Calculated properties

Q: What does revPBE give for La2YLuO6 (space group P3m1) (+1% uniaxial strain along [11-20]) (remark: doubtful)?
A: The hole mass (harmonic mean over directions) is 3.485 m_e.

Q: What does PBE give for KCu2NbSe4 (space group Ama2) (-2.4% biaxial strain in the (001) plane) (remark: doubtful)?
A: The hole mass (harmonic mean over directions) is 0.996 m_e.

Q: What does PBE give for GeSiO4 (space group P63) (-0.5% biaxial strain in the (0001) plane)?
A: The hole mass (harmonic mean over directions) is 2.191 m_e, the energy relative to the unstrained cell is 0.247 meV/atom and the mean in-plane stress, positive in tension is -0.360 GPa.

Q: What does LDA give for half-Heusler TaFeSb (space group F-43m) (+0.5% biaxial strain in the (001) plane)?
A: The hole mass (harmonic mean over directions) is 0.950 m_e.

Task: estimate the PBE result for CsCl-type cesium auride (space group Pm-3m) (-1.2% uniaxial strain along [001]).
Answer: hole mass (harmonic mean over directions) 0.227 m_e, energy relative to the unstrained cell 0.302 meV/atom and uniaxial stress, positive in tension -0.191 GPa

Task: estimate the PBE+D3(BJ) result for Sn2Pt2S7Se (space group P3m1) (-2.25% biaxial strain in the (0001) plane).
Answer: hole mass (harmonic mean over directions) 0.540 m_e, energy relative to the unstrained cell 11.96 meV/atom and mean in-plane stress, positive in tension -4.227 GPa

Task: estimate the PBE+D3(BJ) result for InGa2AlSe4 (space group P3m1).
Answer: hole mass (harmonic mean over directions) 0.281 m_e

Task: estimate the rSCAN result for CrSi2 (space group P6422) (-2.4% uniaxial strain along [0001]).
Answer: hole mass (harmonic mean over directions) 1.148 m_e, energy relative to the unstrained cell 8.936 meV/atom and uniaxial stress, positive in tension -10.23 GPa
When unstrained CrSi2 (C40, P6222) is measured, the hole mass is 3.2 m_e (density-of-states).